First-principles data

Formula  System  Method  Remark  Result
amorphous InGaZnO_x (In/Ga/Zn molar ratio 4/1/1)  In atom (bonded to 5 O; 2.47 Å from the defect) at an O vacancy holding two H (charge +2; as one H on metal and a hydroxyl; the missing O was bonded to 3 In and 1 Zn; nearest metals Zn at 1.9 Å, In at 2.1 Å, In at 2.2 Å, In at 2.4 Å and In at 3.6 Å)  DFT (r2SCAN)  not checked against measurements; a learned potential made the glass; without the cell's charged background, about 0.2 eV higher per unit of positive charge; with the core hole its sign may differ  initial-state In 1s binding-energy shift (relative to its element's mean in the defect-free film) 0.80 eV; initial-state In 1s binding-energy shift (relative to the same atom without the defect) 0.17 eV
MoF$_6$/m-HfO$_2$(-111) (clean surface)  coverage 0.76 per nm², reacted: split into MoF5 (on Hf and O) and F (on Hf), 1 Mo-F bond opened  r²SCAN+rVV10  not checked against measurements; other products may be lower  reactive adsorption energy from the gas (negative if exothermic) -3.42 eV
amorphous InGaZnO4  O atom (bonded to 2 In and 2 Zn at 1.97 to 2.17 Å), defect-free, quenched sample 4  LAK on r²SCAN geometries  such values missed their lab check; a learned potential made the glass  quadrupole coupling C_Q of ¹⁷O 3.10 MHz
gaseous MoH2Cl⁺  quintet, rearranged, cation of: chlorodihydridomolybdenum  ωB97X-D3(BJ)  -  shortest Mo-H distance 2.026 Å; Mo-Cl distance 2.206 Å